DFT results

Crystal  Space group  System  Theory  Result
YAgS2  R-3m  element: Ag  PBEsol, harmonic  softest optical mode frequency at q = 0 in GGA-PBEsol (negative if unstable) 42 cm-1; PBEsol maximum zone-center phonon frequency without the nonanalytic term 273 cm-1; lowest phonon frequency at cell-doubling q-points (PBEsol, negative if imaginary) -32 cm-1; most negative imaginary-mode wavenumber calculated with the PBEsol functional (0 if none) -32 cm-1; highest phonon frequency calculated with PBEsol 297 cm-1
Ga3Zr5  P63/mcm  -  DFT-r2SCAN  rms Fermi velocity 2.42 10⁵ m/s
LuRa2SbO6  Fm-3m  -  DFT-HSE06  calculated energy band gap 5.00 eV
Pd3Na  R-3m  -  DFT-r2SCAN  net magnetization 0.00 Bohr magnetons per atom